r2SCAN meta-GGA predicts that an In atom (bonded to 6 O; 3.96 Å from the defect) at an O vacancy (charge +2; the missing O was bonded to 1 In and 2 Ga; nearest metals Ga at 2.1 Å, In at 2.2 Å, Ga at 2.6 Å, Ga at 2.8 Å and In at 3.6 Å) in amorphous In-Ga oxide (In:Ga = 2:1) (remark: such values missed their lab check, which had only other elements; a learned potential made the glass; includes a lasting rearrangement of the glass) has a ¹¹⁵In C_Q of -178 MHz and an EFG asymmetry parameter η of 0.18. r2SCAN with semicore states predicts that an In atom (bonded to 5 O at 1.97 to 2.37 Å) in amorphous oxide with a metal composition of In:Ga:Zn = 10:1:1 (non-defective cell, melt-quench realization 5) (remark: such values missed their lab check, which had only other elements; a learned potential made the glass) has a ¹¹⁵In C_Q of -389 MHz. LAK on r2SCAN geometries predicts that an In atom (with a share of the trapped electrons; neighbours O at 2.06, 2.14 and 2.21 Å; nearest metal In at 2.94 Å; 1.52 Å from the defect) at an O vacancy with one H 2.8 Å away (charge -1; as H on metal; the missing O was bonded to 3 In; the metals nearest to the vacant site are In at 1.5 Å, In at 1.9 Å, In at 2.3 Å, In at 2.8 Å and In at 3.4 Å) in amorphous oxide of In and Zn in the atomic ratio 5:1 (remark: such values missed their lab check, which had only other elements; a learned potential made the glass; metals trap two of the electrons, and in HSE06 such forms are almost never as stable as charge +1; the sign means little, as η is near 1) has a ¹¹⁵In C_Q of -232 MHz and an EFG asymmetry parameter η of 0.90. r2SCAN meta-GGA gives an In atom (bonded to 5 O; to 6 O without the defect; 2.61 Å from the defect) at an O vacancy with one H 2.2 Å away (charge -1; as H on metal; the missing O was bonded to 4 In; the metals nearest to the vacant site are In at 1.8 Å, In at 2.0 Å, In at 2.4 Å, In at 2.6 Å and In at 3.7 Å) in amorphous oxide with a metal composition of In:Ga:Zn = 3:1:1 (remark: such values missed their lab check, which had only other elements; a learned potential made the glass; it may ionize in a larger cell; metals trap two of the electrons, and in HSE06 such forms are almost never as stable as charge +1) a ¹¹⁵In C_Q of -205 MHz and an EFG asymmetry parameter η of 0.62. HSE06 on r2SCAN geometries gives an In atom (bonded to 5 O; to 6 O without the defect; 2.46 Å from the defect) at an O vacancy (charge 0; the missing O was bonded to 4 In; nearest metals In at 1.7 Å, In at 2.4 Å, In at 2.5 Å, In at 2.8 Å and Zn at 3.7 Å) in amorphous oxide of In and Zn in the atomic ratio 2:1 (remark: such values missed their lab check, which had only other elements; a learned potential made the glass; includes a lasting rearrangement of the glass) a ¹¹⁵In C_Q of 302 MHz. HSE06 on r2SCAN geometries predicts that an In atom (bonded to 5 O; to 6 O without the defect; 3.60 Å from the defect) at interstitial H (charge -1; as a hydroxyl; nearest metals Ga at 2.4 Å, Ga at 2.5 Å, In at 2.6 Å, In at 2.9 Å and Ga at 3.3 Å) in amorphous oxide with a metal composition of In:Ga:Zn = 3:2:1 (remark: such values missed their lab check, which had only other elements; a learned potential made the glass; metals trap two of the electrons, and in HSE06 such forms are almost never as stable as charge +1) has a ¹¹⁵In C_Q of -175 MHz. LAK on r2SCAN geometries gives an In atom (bonded to 6 O at 2.11 to 2.29 Å) (the higher in coupling of 2 such) in amorphous oxide of In and Ga in the atomic ratio 3:1 (non-defective cell, melt-quench realization 5) (remark: such values missed their lab check, which had only other elements; a learned potential made the glass; the sign means little, as η is near 1) a ¹¹⁵In C_Q of 150 MHz.